Q: What does ωB97M-V/SMD//B3LYP-D4 give for the aqueous cleavage of the Ga-N bond of [Ga(OH)3-NH2]⁻ (a cluster model of GaN in an alkali) by acid hydrolysis with H3O⁺ (3 further explicit waters, etchant at 1 mol/L, hydrolysis) (remark: this method missed its lab check; the change with temperature is unreliable; the metal has fewer neighbors than in many solids, so may react far more easily than its film; the metal may hold too few waters; ωB97M-V's barriers on metals are below measured ones)?
A: The overall free-energy barrier ΔG‡ (80 °C, largest climb from the reactants or any earlier minimum) is 39.1 kJ mol⁻¹, the log10 k (Eyring, per bond, k in s⁻¹, 80 °C, 1 M etchant) is 7.1, the overall free-energy barrier ΔG‡ (160 °C, largest climb from the reactants or any earlier minimum) is 39.4 kJ mol⁻¹ and the log10 k (Eyring, per bond, k in s⁻¹, 160 °C, 1 M etchant) is 8.2.

Q: What does LC-ωPBE-D3(BJ)/SMD//B3LYP-D4 give for the reaction of HF2⁻ with Ge(OSiH3)(SiH3)2-SiH3 in water, breaking the Ge–Si bond (cluster model of native-oxide-covered SiGe) (3 further explicit waters, etchant at 1 mol/L, associative path) (remark: this method missed its lab check; ωB97M-V's barriers for Ge and SiGe are far above those from measured etch rates)?
A: The overall free-energy barrier ΔG‡ (25 °C, largest climb from the reactants or any earlier minimum) is 165.6 kJ mol⁻¹ and the log10 k (Eyring, per bond, k in s⁻¹, 25 °C, 1 M etchant) is -16.2.